{"formula": "Zr4NiGa", "sg": "I422", "case": "(100) surface, 10.0 Å film", "xc": "hybrid DFT (HSE06)", "calculated band gap [eV]": 0.00}
{"formula": "TiFeCoSn", "sg": "F-43m", "case": "(110) surface, 8.5 Å film", "xc": "DFT (r2SCAN)", "remark": "doubtful", "calculated band gap [eV]": 0.00}
{"formula": "Ca-Pt-Ga compound CaPtGa2", "case": "thin (010)-oriented layer, ≈10 Å thick, Ca → Sr substitution at the outermost Ca sites", "xc": "PBEsol+SOC", "calculated band gap [eV]": 0.00}
{"formula": "Zr-Pt-Pd-In compound ZrPtPdIn", "sg": "F-43m", "case": "(110)-oriented surface, 4.6 Å thick", "xc": "r2SCAN+SOC", "calculated band gap [eV]": 0.00}